First-principles data

HSEsol gives antifluorite Ca2Si a calculated E_g (direct) of 1.00 eV and a volumetric mass density of 1.99 g/cm^3. In experiments on Ca2Si (Pnma), the band gap is 0.9 eV (298 K, from conductivity slope or optical absorption edge, not stated which) and the density is 2.12 g/cm³ (X-ray).
r2SCAN+rVV10 gives TeSeO in P-1 a calculated E_g (direct) of 1.51 eV.
r2SCAN meta-GGA predicts that GaAlBN3 in P2_1 has a calculated E_g (direct) of 3.00 eV.
HSE06 hybrid DFT predicts that Cr2MoO6 in Pbcn has a calculated E_g (direct) of 1.54 eV.
HSE06 hybrid DFT gives Rb2ThIrO6 in P6_3mc a calculated E_g (direct) of 2.06 eV.
r2SCAN+rVV10 gives Cu2Te in Fm-3m a calculated E_g (direct) of 0.29 eV.
r2SCAN+rVV10 predicts that Ru2IrO7 in P2_1/c has a calculated E_g (direct) of 0.11 eV.
HSE06 hybrid DFT gives S in Pa-3 a calculated E_g (direct) of 3.35 eV.